Calculated properties

formula	symmetry	system	experimental value	functional	calculated band gap E<sub>g</sub> [eV]
LuTaS<sub>2</sub>Se<sub>2</sub>	-	sheet	-	PBE	0.00
orthorhombic PdNi<sub>2</sub>	Immm	spins ferromagnetic	-	WC	0.00
trigonal PbSn<sub>2</sub>C<sub>3</sub>	P3m1	-1% uniaxial strain along [0001]	-	PBE+D3	0.83
HfZrO4	Pc	at 10 GPa	-	HSE03	5.70
RbBr	Pm-3m	+2% biaxial strain in the (001) plane	unstrained RbBr (rocksalt, Fm-3m): band gap = 7.4 eV	PBEsol+D3(BJ)	4.06
TaMoSeTe<sub>3</sub>	-	sheet, +1% uniaxial strain in its plane, at right angles to a shortest lattice vector	-	rev-vdW-DF2	0.00
orthorhombic Sr<sub>4</sub>ZrTi<sub>3</sub>O<sub>12</sub>	Pmmm	-	-	PW91	2.10
orthorhombic HfZrN<sub>2</sub>	Fdd2	-	-	PBEsol	0.00